- monoclinic ordered GeTe0.5S1.5 in C2, monoclinic, +1% uniaxial strain parallel to [010]: HSE06 hybrid DFT unit-cell parameter a 10.71 angstrom, b-axis length 5.846 angstrom, unit cell dimension c 6.185 angstrom, mass density 3.665 g/cm^3, mean distance to the closest neighbouring atom 2.287 angstrom, shortest Ge–neighbor distance in the first coordination shell 2.230 angstrom
- chalcopyrite zinc germanium diphosphide in I-42d, tetragonal, (110) biaxial strain, ε = -1.5%: GAM (remark: doubtful) electron effective mass m* 0.26 mₑ
- monoclinic RhSnTe in P21/c, monoclinic, (010) biaxial strain, ε = +3%: HSE06 hybrid DFT calculated electronic band gap 0.6 eV
- cubic TiCu4Cd in F-43m, cubic: HSE06 hybrid DFT lowest zone-center optical phonon frequency (negative if imaginary) 90.61 cm-1
- tetragonal Mg8Ag6AlSn in I4/mmm, tetragonal: HSE06 hybrid DFT DOS near EF (about ±0.4 eV) 0.273 states/eV per atom
- rhombohedral AlSb (aluminium antimonide) in R-3m, rhombohedral: r2SCAN meta-GGA unit-cell parameter a 3.253 angstrom, unit cell dimension c 14.79 angstrom, mass density 5.470 g/cm^3, mean distance to the closest neighbouring atom 3.098 angstrom, shortest Al–neighbor distance in the first coordination shell 3.098 angstrom, longest Al–X distance (X = first-shell neighbor) 3.253 angstrom [experiment: AlSb (F-43m): density 4.28 g/cm³]
- tetragonal URu2Si2 in I4/mmm, tetragonal: PBEsol+U+SOC (remark: not the ground state) DOS near EF (about ±0.2 eV) 1.135 states/eV per atom, largest local magnetic moment (spin contribution) 1.290 μB, max. abs. orbital moment on a single atom 2.008 μB [experiment: ordered moment 0.03 μB (CeCu2Si2 type, for U)]
- triclinic C5H6N2O5 in P-1, triclinic, at p = 2 GPa: HSE06+D3(BJ) calculated min. direct gap 3.722 eV, mh* (harmonic average over directions) 1.905 mₑ